First-principles data

α-cristobalite SiO2(101) with 4.9 single silanols per nm², O atom (in C8H24N4O3Ta; bonded to H and O) of the adsorbed product of the step O-Ta(NMe2)4* + O3 → O-Ta(NMe2)3(NMeCH2-OOOH)* (earlier: Ta(NMe2)5 binds at O-H and loses NMe2 as HNMe2), coverage 0.61 per nm² / r²SCAN ΔSCF on r²SCAN+rVV10 geometries (remark: its lab check passed, but had no case like this; the product may have lower forms; less sure, as electrons probably drifted into a level that the hole pulls down) / O 1s binding energy (referenced to the vacuum level of the adsorbate-free surface, calibrated to one measured line) 539.39 eV / O 1s chemical shift referenced to the substrate's own O 1s line 1.41 eV / final-state term of ΔE_B(O 1s) relative to the substrate peak -0.40 eV
amorphous mixed oxide of indium, gallium and zinc in the atomic proportions 1:1:2, O atom (bonded to 2 Ga and 1 Zn; 2.79 Å from the defect) at an O vacancy holding one H (charge -1; as H on metal; the missing O was bonded to 2 Ga and 1 Zn; nearest metals Ga at 1.5 Å, Ga at 1.7 Å, Zn at 2.1 Å, Zn at 3.2 Å and Zn at 3.4 Å) / HSE06 on r²SCAN geometries (remark: such values missed their lab check; a learned potential made the glass; metals trap two of the electrons, and in HSE06 such forms are almost never as stable as charge +1) / ¹⁷O QCC (C_Q) 5.26 MHz